Computed values

r2SCAN meta-GGA predicts that a Hf₅Ge₃ contact to Ge (100) has an interface energy of 0.561 J/m2.
r2SCAN meta-GGA predicts that a TiN contact to CdZnTe₂ (001) has an interface energy of 1.30 J/m2.
r2SCAN meta-GGA gives a Gd contact to InP (100) an interface energy of -3.40 J/m2.
r2SCAN meta-GGA gives a HfSi₂ contact to GaP (110) an interface energy of 0.735 J/m2.
r2SCAN meta-GGA gives a TiSi₂ contact to Ge (111) an interface energy of 1.51 J/m2.
r2SCAN meta-GGA gives a HfGe₂ contact to GaSb (100) an interface energy of 0.676 J/m2.
r2SCAN meta-GGA predicts that CoSi on Ga2AsSb(110) has an interface energy of 1.58 J/m2.
r2SCAN meta-GGA gives Ta on Ge(111) an interface energy of 0.344 J/m2.
r2SCAN meta-GGA gives a Mg contact to AlP (001) an interface energy of 0.168 J/m2.
r2SCAN meta-GGA predicts that a Nb contact to InGaP₂ (001) has an interface energy of -0.451 J/m2.
r2SCAN meta-GGA predicts that an YSb contact to ZnTe (110) has an interface energy of -0.598 J/m2.
r2SCAN meta-GGA gives a Cr₃Si contact to CdS (101̄0) an interface energy of 1.80 J/m2.
r2SCAN meta-GGA gives a BaSi contact to Ge (111) an interface energy of -0.337 J/m2.
r2SCAN meta-GGA predicts that GdSi on CdTe(001) has an interface energy of -0.136 J/m2.
r2SCAN meta-GGA predicts that Ca on AlGaAs2(110) has an interface energy of -2.65 J/m2.
r2SCAN meta-GGA predicts that a Mo contact to GaSb (110) has an interface energy of 0.936 J/m2.
r2SCAN meta-GGA predicts that a Cr₃Si contact to Ge (111) has an interface energy of 1.87 J/m2.
r2SCAN meta-GGA gives a NbB₂ contact to InGaAs₂ (001) an interface energy of 1.36 J/m2.
r2SCAN meta-GGA gives a Na contact to ZnTe (110) an interface energy of -2.95 J/m2.
r2SCAN meta-GGA gives a Cd contact to CdSe (0001) an interface energy of 0.325 J/m2.
r2SCAN meta-GGA gives a Pt₂Si contact to AlGaAs₂ (110) an interface energy of 0.622 J/m2.
r2SCAN meta-GGA predicts that a Nb₃Ge contact to Si (111) has an interface energy of 0.103 J/m2.
r2SCAN meta-GGA gives an Al contact to InP (110) an interface energy of 0.412 J/m2.
r2SCAN meta-GGA gives In on InGaP2(001) an interface energy of 0.419 J/m2.